First-principles data

We ran transition-state theory on ωB97M-V//r2SCAN+rVV10 on the reaction N-H* + Ru(PhEt)(Et-chd) → N-Ru(PhEt)(Et-chd·H)* (Ru(PhEt)(Et-chd) = (1-ethyl-1,4-cyclohexadiene)(ethylbenzene)ruthenium) on amorphous Si3N4, surface groups: 4.3 NH2/nm² + 4.3 NH/nm² (1.16 nm² periodic slab, gas held at 10 Pa) (remark: r2SCAN+rVV10 missed its lab check on sticking probabilities; a lower path may exist; crowded by its periodic images; its edge-sharing tetrahedra may be unusually reactive; one patch of a glass that a learned potential made; the slab has a lower form; with estimated vibrations) and found that its log10 k_fwd (k_fwd in s⁻¹, adsorbed reactant) at 250 °C is -9.0.

We ran r2SCAN-D4//ωB97X-D3(BJ) on the gas-phase abstraction Ni(acac)2 + Cl → Ni(CH3C(O)CHC(CH2)O)(acac) + HCl (acac: acetylacetonate) (remark: the same calculation in ωB97M-V missed its lab check on transition metals' reaction enthalpies; a ground state's spin is unsure) and found that its molar reaction enthalpy Δ_rH at T = 298 K is -58.6 kJ mol⁻¹.

When wurtzite Al0.75Sc0.25N with La on 16.7% of the cation sites (stress-free, one quasi-random Al28Sc12La8N48 cell, uniform polarization reversal through the layered hexagonal structure) is calculated with r²SCAN (remark: not checked against measurements), the polarization switching barrier is 189.3 meV per formula unit, the energy of the polarization-reversed state with respect to the starting state, for a fixed dopant arrangement is -7.9 meV per formula unit and the spontaneous polarisation along c, taken as half the switched charge is 104.1 μC/cm2.

When breakdown of CH2C(O)CHCC already adsorbed on cobalt (0001) into CCCHCO* and CH2* is calculated with rev-vdW-DF2, the d_TS(C–C) of the breaking bond is 1.97 Å, the magnitude of the imaginary vibrational wavenumber at the saddle point, slab kept rigid is 384 cm⁻¹, the net charge on the adsorbate at the saddle point (Bader partitioning) is -1.65 e and the ZPE correction to E_a,fwd is -0.12 eV.